First-principles data

α-cristobalite SiO2(101) with 4.9 single silanols per nm², C atom (in C3H9Si; bonded to 3 H and Si; one of 3 alike) of the adsorbed product of the step O-H* + SiMe3Cl → O-SiMe3* + HCl, coverage 0.61 per nm²
functional: PBEsol ΔSCF on r2SCAN+rVV10 geometries
remark: its lab check passed, but had no case like this; the product may have lower forms
core-level C 1s binding energy (from the vacuum level of the adsorbate-free surface, calibrated to one measured line): 289.60 eV

O-covered TiN(111) (1 ML O in the sites the next N layer would occupy), 1/3 of the O carrying H, reaction O-H* + Hf(NO3)4 → O-Hf(NO3)3* + HNO3, supercell area of 0.93 nm²
functional: r2SCAN+rVV10
H-O distance at the transition state (a bond that the reaction forms): 0.98 Å
Hf-O distance at the transition state (a bond that the reaction forms): 2.10 Å
O-H distance at the transition state (a bond that the reaction breaks): 2.25 Å
Hf-O distance at the transition state (a bond that the reaction breaks, shorter of two): 2.38 Å
Hf-O distance at the transition state (a bond that the reaction breaks, longer of two): 2.64 Å
lower bound on the transition state's imaginary frequency: 126 cm-1

gaseous c-C5HF7, name: 1,3,3,4,4,5,5-heptafluorocyclopentene
functional: r2SCAN-D4//ωB97X-D3(BJ)
remark: this method's mean absolute error is over its lab check's limit
vertical ionization energy: 11.23 eV
adiabatic electron affinity: 0.76 eV

amorphous Si36O75H6 cell representing SiO2 with one OH per six silicon atoms, one HCl molecule, lowest-energy site in one cell, centered 3.33 Å from the nearest atom of the pristine glass, shortest contact H–O 2.00 Å
functional: rev-vdW-DF2 on r2SCAN+rVV10 geometries
remark: not checked against measurements; the glass is a bond-switching model
solution energy (from the free gas, negative if bound): -0.54 eV

gaseous HfCl3(acac), name: (acetylacetonato)trichlorohafnium
functional: ωB97M-V//ωB97X-D3(BJ)
change in the cation's energy on relaxing from the neutral's geometry: -0.53 eV
change in the anion's energy on relaxing from the neutral's geometry: -0.48 eV

a (110) superlattice of rutile TiO2 and HfO2, 1 and 1 cation planes in turn, stress-free, space group Pm, the ideal rutile cell's axes a ≤ b, single domain at 0 K and fixed strain
functional: LDA
remark: the same calculation in r2SCAN+rVV10 missed its lab check; the cell is polar, so this may be a frozen ferroelectric's response; undoped rutile TiO2 comes out much too soft
permittivity between fields of ±1 MV/cm (normal to the layers): 44.5
polarization induced by 1 MV/cm (normal to the layers): 3.85 μC/cm²
energy density stored at 1 MV/cm (normal to the layers): 1.91 J/cm³

silicon (100)-(2×1) with a single bromine on each dimer atom, etch step (*Si)2(*SiBr)SiBr + HBr(g) → (*Si)2SiBr2 + *SiHBr (HBr breaking the Si-Si dimer bond), cell area 1.18 nm²
functional: ωB97M-V//r2SCAN+rVV10
remark: not checked against measurements
adsorption energy before reaction (negative if bound): -0.21 eV
reaction energy (from the separated reactants to the product): 0.41 eV

theta-tantalum nitride, (11-20) single crystal, in-plane transport perpendicular to [0001], fully diffuse surface scattering (p = 0)
functional: r2SCAN + a Boltzmann size-effect model
remark: not checked against measurements; its bulk resistivity comes from a calculation that missed its lab check
square-wire resistivity at 295 K (5 nm wide): 379 μΩ cm
square-wire resistivity at 295 K (10 nm wide): 212 μΩ cm
square-wire resistivity at 295 K (20 nm wide): 124 μΩ cm

an isolated pair of neutral C and Nb atoms, lowest electronic state found, relative to the separate atoms
functional: scalar-relativistic LDA
remark: not checked against measurements
interaction energy (1.5 Å apart): -5.920 eV

PF3 on Al/Ni-terminated NiAl(110) in the presence of preadsorbed Al(CH3) (4.9 × 10¹⁴ cm⁻²), A = 1.64 nm²
functional: rev-vdW-DF2
shortest bond from adsorbate P to surface Ni: 2.07 Å
longest F-P bond length within the adsorbate: 1.60 Å

amorphous InGaZnO4, Ga atom (bonded to 4 O; 2.11 Å from the defect) at an O vacancy holding one H (charge -1; as H on metal; the missing O was bonded to 1 In, 2 Ga and 1 Zn; nearest metals Ga at 1.8 Å, Ga at 2.1 Å, In at 2.3 Å, Zn at 2.4 Å and In at 3.7 Å)
functional: HSE06 on r2SCAN geometries
remark: such values missed their lab check; a learned potential made the glass; metals trap two of the electrons, and in HSE06 such forms are almost never as stable as charge +1
quadrupole coupling C_Q of ⁷¹Ga: 37.2 MHz

Mo(NtBu)2(NMe2)2 adsorbed on amorphous Al2O3 with 7.2 OH per nm², molecular adsorption, coverage 0.45 nm⁻²
functional: r2SCAN+rVV10
remark: one small patch, and a learned potential made the glass; the surface is metastable, as it has a lower form; at best metastable, as a reacted form is lower in r2SCAN+rVV10; a bond of the surface opens
deformation energy of the surface: 1.16 eV
deformation energy of the adsorbate: 0.85 eV
interaction energy of the deformed adsorbate and surface: -3.75 eV
nonlocal dispersion term of the adsorption energy: -0.91 eV

*CH2C(C)O → *CHC(C)O + *H over Mo(110)
functional: optB88-vdW//rev-vdW-DF2
remark: not checked against measurements
reaction energy (each species adsorbed separately): 0.20 eV

gaseous GeMe2(vinyl), name: dimethyl(vinyl)germanium
functional: binary-encounter-Bethe (BEB) theory on Hartree-Fock orbitals with an ωB97M-V threshold
remark: not checked against measurements
total electron-impact ionization cross section at 8 eV: 0.192 Å²
total electron-impact ionization cross section at 10 eV: 0.602 Å²
total electron-impact ionization cross section at 12 eV: 1.27 Å²
total electron-impact ionization cross section at 15 eV: 2.71 Å²
total electron-impact ionization cross section at 20 eV: 5.97 Å²
total electron-impact ionization cross section at 30 eV: 10.5 Å²

AlN(0001) with 3/4 ML NH2 and 1/4 ML NH3 on the top-layer Al atoms, reaction N-H* + MoO2Cl2 → N-MoOCl2(OH)*, surface cell area 1.00 nm², p = 10 Pa
functional: transition-state theory on ωB97M-V//r2SCAN+rVV10
remark: r2SCAN+rVV10 missed its lab check on sticking probabilities; a higher saddle may lie on the way; includes a surface proton's move; other bonds change too; the polar slab has an unscreened field; with estimated vibrations
log10 of the rate constant of the reaction from the adsorbed state in s⁻¹ (250 °C): 8.6

bare Ir(111), C atom (bonded to N and 2 C, and to Ir of the surface; one of 2 alike) of intact adsorbed benzotriazole, coverage 0.98 per nm²
functional: r2SCAN on r2SCAN+rVV10 geometries
Bader charge of C (ground state): 0.32 e
Bader charge of C (with the core hole, counting its charge): -0.80 e
adsorbate's gain of Bader electrons with the core hole (which overstates the charge transfer): 0.92
range of the initial-state C 1s shifts over the like atoms (highest less lowest): 0.22 eV

the gas-phase dissociative ionization e⁻ + As(OH)3 → As(OH)2 + OH⁺ + 2 e⁻
functional: CCSD(T)//ωB97X-D3(BJ)
remark: not checked against measurements
thermochemical threshold energy at 0 K: 16.89 eV

O vacancy in amorphous In–Ga–O with a cation ratio In:Ga of 1:5, 180-atom cell, configuration 4, Fermi energy at the conduction band edge, ½O2 reference
functional: HISS
remark: a learned potential made the glass; not checked against measurements
formation energy at the most stable site (charge 0): 2.94 eV

MgAlSi [Pnma], (101) single crystal, in-plane transport perpendicular to [010], fully diffuse surface scattering (p = 0)
functional: r2SCAN + a Boltzmann size-effect model
remark: not checked against measurements; its bulk resistivity comes from a calculation that missed its lab check
square-wire resistivity at 295 K (5 nm wide): 73.5 μΩ cm
square-wire resistivity at 295 K (10 nm wide): 46.9 μΩ cm
square-wire resistivity at 295 K (20 nm wide): 33.3 μΩ cm

4H-silicon carbide, Zn substitutional on C, 4H, C(h) site, neutral charge state, 2 unpaired electrons
functional: PBEsol
remark: its small supercell probably lowers the symmetry; from a small supercell, whose images affect the defect strongly; sensitive to a small gap between the defect's levels
stretching force constant between Zn and Si (the nearest Si): 14.5 eV/Å²
stretching force constant between Zn and Si (the 2nd to 4th nearest Si): 11.3 eV/Å²

argutite (germanium dioxide), Sn substitutional on Ge, Δμi = 0 for all elements, relative to the elemental phases
functional: r2SCAN with HSE06 band edges
remark: not checked against measurements
formation energy with Fermi level in mid gap: 0.49 eV
most stable charge with Fermi level in mid gap: 0.00 e

second intermediate in the aqueous cleavage of the Si-N bond of Si(NH2)3-NHSiF3 (a cluster model of silicon nitride) by HF with H3O⁺, 3 further explicit waters, etchant at 1 mol/L, its parts already together, associative path; at this point: adduct
functional: ωB97M-V/SMD//B3LYP-D4
Si-N Wiberg bond order (bond to the leaving group): 0.67
intrinsic atomic orbital charge on the central Si: 1.76 e
intrinsic atomic orbital charge on the leaving N: -1.23 e
Si-O Wiberg bond order (new bond): 0.76

Mo(C6H6)2 on β-Si3N4(0001) with surface coverages of 6.0 NH2/nm² and 6.0 NH/nm², molecular adsorption, coverage 0.67 nm⁻²
functional: r2SCAN+rVV10
deformation energy of the surface: 0.01 eV
deformation energy of the adsorbate: 0.01 eV
interaction energy of the deformed adsorbate and surface: -0.63 eV
nonlocal dispersion term of the adsorption energy: -0.42 eV

free-standing cubic (P-43m) HfO2(111) slab with 5 cation layers, at +1.5% biaxial strain, bare, held to its symmetry
functional: r2SCAN+rVV10
remark: not checked against measurements; keeps its phase only while its symmetry is held; the k-mesh can miss a band edge
ionisation energy (polarization's positive face): 6.87 eV
ionisation energy (polarization's negative face): 6.82 eV
electron affinity (polarization's positive face): 2.56 eV
electron affinity (polarization's negative face): 2.51 eV
calculated band gap (counting any surface states): 4.31 eV